Computed values

crystal  space group  theory  result
C15H17CuN5O  P21, No. 4  r2SCAN+rVV10  ⟨V_Bader⟩(Cu) 11.4 Å^3; ⟨V_Bader⟩(C) 10.0 Å^3; ⟨V_Bader⟩(O) 15.2 Å^3; ⟨V_Bader⟩(N) 12.7 Å^3; ⟨V_Bader⟩(H) 6.3 Å^3
MgHf4Ru5  P4/mmm, No. 123  DFT-r2SCAN  ⟨V_Bader⟩(Mg) 5.4 Å^3; ⟨V_Bader⟩(Hf) 12.8 Å^3; ⟨V_Bader⟩(Ru) 21.8 Å^3
GdC6N9  Cmcm, No. 63  DFT-r2SCAN  ⟨V_Bader⟩(Gd) 14.6 Å^3; ⟨V_Bader⟩(C) 7.2 Å^3; ⟨V_Bader⟩(N) 18.0 Å^3
Ni6Cu5Zn  Immm, No. 71  DFT-r2SCAN  ⟨V_Bader⟩(Ni) 11.2 Å^3; ⟨V_Bader⟩(Cu) 10.9 Å^3; ⟨V_Bader⟩(Zn) 10.6 Å^3
Nb5Mn4P4  I4/m, No. 87  DFT-r2SCAN  ⟨V_Bader⟩(Nb) 14.2 Å^3; ⟨V_Bader⟩(Mn) 10.7 Å^3; ⟨V_Bader⟩(P) 16.4 Å^3
CaLaIr2Ga  Imm2  DFT-r2SCAN  ⟨V_Bader⟩(Ca) 13.4 Å^3; ⟨V_Bader⟩(La) 21.8 Å^3; ⟨V_Bader⟩(Ir) 26.8 Å^3; ⟨V_Bader⟩(Ga) 17.6 Å^3
Zn2In3Ga4  C2/m, No. 12  DFT-r2SCAN  ⟨V_Bader⟩(Zn) 17.9 Å^3; ⟨V_Bader⟩(In) 23.2 Å^3; ⟨V_Bader⟩(Ga) 20.0 Å^3
Pd2HfIn  Fm-3m, No. 225  DFT-r2SCAN  ⟨V_Bader⟩(Pd) 19.7 Å^3; ⟨V_Bader⟩(Hf) 13.6 Å^3; ⟨V_Bader⟩(In) 17.1 Å^3
La2FeIr4Ge3  P-4m2, No. 115  DFT-r2SCAN  ⟨V_Bader⟩(La) 20.1 Å^3; ⟨V_Bader⟩(Fe) 12.2 Å^3; ⟨V_Bader⟩(Ir) 22.2 Å^3; ⟨V_Bader⟩(Ge) 14.7 Å^3
TaNbMoCr  F-43m, No. 216  DFT-r2SCAN  ⟨V_Bader⟩(Ta) 16.5 Å^3; ⟨V_Bader⟩(Nb) 15.1 Å^3; ⟨V_Bader⟩(Mo) 18.4 Å^3; ⟨V_Bader⟩(Cr) 13.6 Å^3
Y8Rh3Pt2  Cmmm, No. 65  DFT-r2SCAN  ⟨V_Bader⟩(Y) 17.6 Å^3; ⟨V_Bader⟩(Rh) 32.6 Å^3; ⟨V_Bader⟩(Pt) 40.9 Å^3
antiperovskite Mn3SnN  -  DFT-r2SCAN  ⟨V_Bader⟩(Mn) 11.6 Å^3; ⟨V_Bader⟩(Sn) 22.9 Å^3; ⟨V_Bader⟩(N) 10.4 Å^3